Task: estimate the HSE06, as a correction to r2SCAN+rVV10 result for a (101)-oriented Li2ZnSiSe4 surface (I-42m) (against: water) (remark: about 1.9 eV less on a face of like energy).
Answer: HSE06-calculated ionization energy (IE) 6.41 eV and electron affinity (EA) from the HSE06 hybrid functional 3.54 eV

Q: What does r2SCAN meta-GGA give for the (001) surface of TaNb2C3 (I4/mmm) (remark: on the TaC side of (001), O next to Ta, H to C and Ta)?
A: The kinetic barrier to dissociation of surface-bound H2O with the r2SCAN meta-GGA is 0.60 eV and the transition-state energy ETS for dissociative adsorption of H2O (r²SCAN) is -0.07 eV.

Q: What does r2SCAN meta-GGA give for a (001)-oriented BaBeSiO2F4 surface (P21)?
A: The specific surface energy is 0.0 J m⁻².

Q: What does r2SCAN meta-GGA give for a (40-3)-oriented HfTi2Ni2 surface (C2/m) (ISPIN = 1)?
A: The work function is 3.4 eV.

Q: What does r2SCAN+U give for Ca14Ti13H2O39 (Pm)?
A: The magnetic moment per atom is 0.0 μB/atom.

Q: What does r2SCAN meta-GGA give for NbCo4Sb2Te2 (P42/m)?
A: The magnetic moment per atom is 0.0 μB/atom.

Task: estimate the r2SCAN meta-GGA result for a (11-1)-oriented TiSnO4 surface (P2/c).
Answer: adsorption energy of the undissociated H2 molecule with the r²SCAN meta-GGA -0.17 eV

Q: What does r2SCAN+U give for Cs3VMo2(SO4)6 (P-1)?
A: The computed band gap including spin-orbit coupling is 1.79 eV.

Q: What does r2SCAN meta-GGA give for a (0001)-oriented Zr9Sn4N6 surface (R-3m)?
A: The work function is 5.1 eV.

Task: estimate the r2SCAN meta-GGA result for Mg5Ag4Ga2 (Pbam).
Answer: enthalpy of formation -0.1 eV atom⁻¹

Q: What does r2SCAN+rVV10 give for Sr2Ga2Ge2O (P63/mmc)?
A: The magnetic moment per atom is 0.0 μB/atom.

Task: estimate the GW (G0W0@r2SCAN) result for ordered ZnTe0.8Se0.2 (I-4) (start: r²SCAN).
Answer: computed energy gap 2.4 eV

Task: estimate the r2SCAN meta-GGA result for sodium aluminum dioxide (Pbca).
Answer: computed minimum vertical gap between the valence and conduction bands 4.80 eV

Q: What does HSE06 hybrid DFT give for Ti16NiPt16Ge16 (I-43m)?
A: The computed energy gap is 1.2 eV.

Task: estimate the r2SCAN+rVV10 result for KZr6Te2 (I4/mmm).
Answer: mean surface energy of the equilibrium morphology 0.79 J m⁻², Wulff area ratio A_{hkl}/A_total for the dominant form 56 %, Wulff shape flatness 2.75, elongation of the Wulff shape 1, sphericity of the equilibrium crystal shape 0.78 and 5 nm particle formation energy -0.334 eV atom⁻¹

Q: What does r2SCAN meta-GGA give for Sc2TaC2Br (P-3m1)?
A: The elongation of the Wulff shape is 1, the Wulff area ratio A_{hkl}/A_total for the dominant form is 60 %, the 5 nm particle formation energy is -0.941 eV atom⁻¹ and the sphericity of the equilibrium crystal shape is 0.68.

Q: What does r2SCAN meta-GGA give for W8Ir2PtC7 (P-6m2)?
A: The theoretical density is 17.17 g/cm3, the cohesive energy is 7.77 eV atom⁻¹ and the DOS at the Fermi level is 0.258 per eV per atom.

Task: estimate the r2SCAN meta-GGA result for SmPaO4 (R-3m).
Answer: average volume per atom 13 Å³ per atom

Task: estimate the r2SCAN meta-GGA result for CdSnSe2 (R-3m).
Answer: magnetic moment per atom 0.0 μB/atom

Q: What does r2SCAN meta-GGA give for Y4Te5 (I4/m) (face: (0 0 1))?
A: The proportion of the equilibrium crystal habit covered by {001} faces is 37 %.

Q: What does r2SCAN+rVV10 give for Zn4SeS3 (P3m1)?
A: The magnetic moment per atom is 0.0 μB/atom.

Q: What does r2SCAN meta-GGA give for a (110)-oriented ZnReSiO2N2 surface (P-4m2)?
A: The specific surface energy is 1.4 J m⁻².

Task: estimate the HSEsol result for SrSc2Se4 (P2/m) (no spin).
Answer: average volume per atom 26 Å³ per atom

Q: What does r2SCAN meta-GGA give for the (010) surface of Sr2ZnO3 (C2/c)?
A: The specific surface energy is 0.9 J m⁻².